First-principles data

Q: What does DFT-PBEsol give for KRbCd2Sb2Cl12 [C2, #5]?
A: The atomic volume is 31.4 Å³ per atom.

Task: estimate the r2SCAN+D3(BJ) result for RbAg2PS4 [I-42m].
Answer: atomic volume 22.7 Å³ per atom

Task: estimate the DFT-PBEsol result for Cu6SiGe [Pmm2, #25] (-3% uniaxial strain along [100]).
Answer: atomic volume 11.9 Å³ per atom

Q: What does HISS give for CrWPt6 [P-6m2, #187] (remark: doubtful: the cells may be in different spin or electronic states, so their differences needn't come from the stated change)?
A: The atomic volume is 15.0 Å³ per atom.